Simulation summary

RPBE//rev-vdW-DF2 gives the reaction RhCl(CO)2* → RhCl(CO)* + CO* on Si-terminated MnP-type RhSi(011) (axes b < a < c) precovered with 12.6 H per nm² (1.58 nm² cell) (remark: the barrier may be too high, as the path starts above the reactants' lowest state; the saddle has no imaginary mode on a rigid slab; the layer rearranges into a higher form than its reference, and a lower one may exist) a transition-state energy referenced to the vapour-phase reactant of 0.34 eV and a TS energy shift, covered minus clean surface, gas-referenced of 2.21 eV.
optB88-vdW//rev-vdW-DF2 gives SiH2I2* → SiHI2* + H* on Si-terminated C54-TiSi2(111) with preadsorbed CH3CH(CH3)O at 4.4 nm⁻² (supercell area of 1.36 nm²) (remark: the same calculation in rev-vdW-DF2 missed its lab check on clean surfaces' barriers; the layer has a lower arrangement that the search missed; the surface itself rearranges; counts from the reactant's rearranged layer; the top may be too high, as its layer is in a higher form than the reactant's; the search may have missed a lower arrangement of the layer) a transition-state energy referenced to the vapour-phase reactant of 1.62 eV.
RPBE//rev-vdW-DF2 gives the reaction Ir(EtCp)(chd)* → Ir(cyclo[CH2CHCHCHCHCH])(EtCp)* + H* on Ir(111) precovered with 5.0 O per nm² (1.61 nm² cell, chd: 1,3-cyclohexadiene) (remark: any barrier to entering the layer is left out) a transition-state energy referenced to the vapour-phase reactant of 0.64 eV.
rev-vdW-DF2 gives Si2Cl6* dissociation into SiCl2SiCl3* and Cl* on Si-terminated Mo3Si(110) with 14.8 preadsorbed F atoms per nm² (supercell area of 1.35 nm²) (remark: this method missed its lab check on clean surfaces' barriers; the layer has a lower arrangement that the search missed; the surface itself rearranges; counts from the reactant's rearranged layer; the top may be too high, as its layer is in a higher form than the reactant's; may include a further rebuilding of the surface; a lower path may have been missed) a transition-state energy referenced to the vapour-phase reactant of 2.03 eV.
rev-vdW-DF2 gives Ru(CO)4* dissociation into Ru(CO)3* and CO* on the Al/Ru-terminated RuAl(110) surface (remark: this method missed its lab check; the barrier may be far too high, as the path may not begin at the reactant's lowest pose; it probably has a faster way to split; the saddle is mainly another motion than the bond's breaking; further bonds break past the saddle) a transition-state energy referenced to the vapour-phase reactant of -4.64 eV.
r²SCAN+rVV10//rev-vdW-DF2 predicts that MoOCl4* → MoCl4* + O* on Mo(321) precovered with 7.2 Cl/nm² (supercell area of 1.11 nm²) (remark: the same calculation in rev-vdW-DF2 missed its lab check on clean surfaces' barriers; the layer rearranges into a higher form than its reference, and a lower one may exist; any barrier to entering the layer is left out; further bonds break past the saddle) has a transition-state energy referenced to the vapour-phase reactant of -3.41 eV.
rev-vdW-DF2 gives the reaction HF* → F* + H* on Si-terminated IrSi(011) (axes b < a < c) precovered with 10.2 F per nm² (supercell area of 1.57 nm²) (remark: this method missed its lab check on clean surfaces' barriers; the layer has a lower arrangement that the search missed; the surface itself rearranges; counts from the reactant's rearranged layer; the search may have missed a lower arrangement of the layer; may include a further rebuilding of the surface) a transition-state energy referenced to the vapour-phase reactant of 0.52 eV and a TS energy shift, covered minus clean surface, gas-referenced of 0.69 eV.
optB88-vdW//rev-vdW-DF2 gives SiH3N(CH3)2_ad → N(CH3)2_ad + SiH3_ad on I-precovered NbSi2(10-12) (Si-term., 5.2 I_ad/nm²) (supercell area of 1.53 nm²) (remark: the same calculation in rev-vdW-DF2 missed its lab check on clean surfaces' barriers; the layer rearranges into a higher form than its reference, and a lower one may exist; further bonds break past the saddle) a transition-state energy referenced to the vapour-phase reactant of 0.81 eV.
RPBE//rev-vdW-DF2 gives the reaction SiH2Cl2* → SiHCl2* + H* on Co/Si-terminated CoSi(100) precovered with 2.6 acac per nm² (1.56 nm² cell, acac: acetylacetonate) (remark: any barrier to entering the layer is left out) a transition-state energy referenced to the vapour-phase reactant of 1.27 eV.
r²SCAN+rVV10//rev-vdW-DF2 gives Al(CH3)3(ads) → Al(CH3)2(ads) + CH3(ads) on the Al-terminated (110) surface of Al3Ti at a CH3CH(CH3)O precoverage of 3.6 nm⁻² (supercell area of 1.4 nm²) (remark: the same calculation in rev-vdW-DF2 missed its lab check on clean surfaces' barriers; the saddle has no imaginary mode on a rigid slab; the layer rearranges into a higher form than its reference, and a lower one may exist) a transition-state energy referenced to the vapour-phase reactant of 0.07 eV.
r²SCAN+rVV10//rev-vdW-DF2 predicts that the reaction RhCl(CO)2* → Rh(CO)2* + Cl* on Rh(211) precovered with 7.5 CH3 per nm² (1.07 nm² cell) (remark: the same calculation in rev-vdW-DF2 missed its lab check on clean surfaces' barriers; the barrier may be too high, as the path starts above the reactants' lowest state; the saddle has no imaginary mode on a rigid slab; the slab's lower magnetic state isn't used) has a transition-state energy referenced to the vapour-phase reactant of -2.20 eV.
optB88-vdW//rev-vdW-DF2 predicts that the surface reaction HCHO(ads) → HCO(ads) + H(ads) on Cp-covered Ru(0001) (1.9 Cp nm⁻²) (supercell area of 1.59 nm²) (remark: the same calculation in rev-vdW-DF2 missed its lab check on clean surfaces' barriers; any barrier to entering the layer is left out; a reactant or product has no intact minimum) has a transition-state energy referenced to the vapour-phase reactant of -1.18 eV.
r²SCAN+rVV10//rev-vdW-DF2 predicts that AlCl3* dissociation into AlCl2* and Cl* on Al-terminated Al3Ta(110) with 15.1 preadsorbed F atoms per nm² (supercell area of 1.4 nm²) (remark: the same calculation in rev-vdW-DF2 missed its lab check on clean surfaces' barriers; the surface itself rearranges; counts from the reactant's rearranged layer; the search may have missed a lower arrangement of the layer; may include a further rebuilding of the surface; any barrier to entering the layer is left out) has a transition-state energy referenced to the vapour-phase reactant of -1.43 eV.
RPBE//rev-vdW-DF2 gives the reaction Pt(CH3)3(Cp)* → Pt(cyclo[CCHCHCHCH])(CH3)3* + H* on Si-terminated PtSi(011) (axes b < a < c) precovered with 17.7 Pt per nm² (supercell area of 1.58 nm²) (remark: the surface itself rearranges) a transition-state energy referenced to the vapour-phase reactant of 0.88 eV.
RPBE//rev-vdW-DF2 gives the reaction Si2Cl6* → 2 SiCl3* on Si-terminated tetragonal MoSi2(112) precovered with 16.9 Si per nm² (supercell area of 1.24 nm²) (remark: the layer has a lower arrangement that the search missed; the surface itself rearranges; counts from the reactant's rearranged layer; a lower path, on which other bonds change too, may exist; DFT didn't follow the whole path) a transition-state energy referenced to the vapour-phase reactant of 1.65 eV.
optB88-vdW//rev-vdW-DF2 gives the reaction Si3H8* → SiH3SiH2SiH2* + H* on Ru/Si-terminated CsCl-type RuSi(110) precovered with 3.1 PF3 per nm² (0.97 nm² cell) (remark: the same calculation in rev-vdW-DF2 missed its lab check on clean surfaces' barriers) a transition-state energy referenced to the vapour-phase reactant of -1.79 eV and a TS energy shift, covered minus clean surface, gas-referenced of 1.03 eV.
rev-vdW-DF2 predicts that the reaction SiH3N(CH3)2* → N(CH3)2* + SiH3* on Si-terminated TaSi2(10-12) precovered with 3.9 N(CH3)2 per nm² (1.53 nm² cell) (remark: this method missed its lab check on clean surfaces' barriers; the barrier may be far too high, as the path may not begin at the reactant's lowest pose; the layer rearranges into a higher form than its reference, and a lower one may exist; a lower path, on which other bonds change too, may exist) has a transition-state energy referenced to the vapour-phase reactant of 0.77 eV.
RPBE//rev-vdW-DF2 gives the reaction Al(CH3)3* → Al(CH3)2* + CH3* on Al/Ni-terminated NiAl(110) precovered with 2.4 dmap per nm² (1.64 nm² cell, dmap: 1-dimethylamino-2-propoxide) (remark: the layer has a lower arrangement that the search missed; the saddle has no imaginary mode on a rigid slab; any barrier to entering the layer is left out) a transition-state energy referenced to the vapour-phase reactant of 1.27 eV.
r²SCAN+rVV10//rev-vdW-DF2 gives the reaction Co(CO)3(NO)* → Co(CO)3* + NO* on Al/Co-terminated CoAl(110) precovered with 14.3 Al per nm² (0.91 nm² cell) (remark: the same calculation in rev-vdW-DF2 missed its lab check on clean surfaces' barriers; the surface itself rearranges; only an estimate, as no saddle converged; the slab's lower magnetic state isn't used) a transition-state energy referenced to the vapour-phase reactant of -2.74 eV.
RPBE//rev-vdW-DF2 gives the decomposition of surface-bound SiBr2Cl2 to surface-bound SiBr2Cl and Cl on Si-terminated ZrSi2(021) (c < a < b) (remark: DFT didn't follow the whole path) a transition-state energy referenced to the vapour-phase reactant of 0.86 eV.
rev-vdW-DF2 gives the reaction Cu(P(CH3)3)(Cp)* → Cu(P(CH3)3)* + (Cp)* on Al-terminated θ-CuAl2(001) precovered with 6.0 C2H5 per nm² (supercell area of 1.83 nm²) (remark: this method missed its lab check on clean surfaces' barriers; the saddle has no imaginary mode on a rigid slab; the surface itself rearranges; the layer rearranges into a higher form than its reference, and a lower one may exist; the search may have missed a lower arrangement of the layer; getting through the layer probably has a higher barrier) a transition-state energy referenced to the vapour-phase reactant of 1.52 eV.
optB88-vdW//rev-vdW-DF2 gives H loss from SiH4* to give SiH3* and H* on the Si-terminated (112) facet of tetragonal-phase WSi2 already carrying 16.9 F adatoms per nm² (supercell area of 1.24 nm²) (remark: the same calculation in rev-vdW-DF2 missed its lab check on clean surfaces' barriers; the layer has a lower arrangement that the search missed; the surface itself rearranges; the layer rearranges into a higher form than its reference, and a lower one may exist; may include a further rebuilding of the surface) a transition-state energy referenced to the vapour-phase reactant of 1.50 eV and a TS energy shift, covered minus clean surface, gas-referenced of 1.23 eV.